Simulation summary

formula, symmetry, case, method, result
Ca3Pd2Sn3, #12, "(010) facet, 11.5 Å thick layer", HSE12s, density of states within about 0.2 eV of the Fermi level 0.439 states/eV per atom
FeSb2, #58, "(010) facet, 12.9 Å thick layer", r2SCAN+rVV10, density of states within about 0.2 eV of the Fermi level 0.600 states/eV per atom; spin polarisation near the Fermi level -23.81 %; largest spin moment on one atom 2.423 μB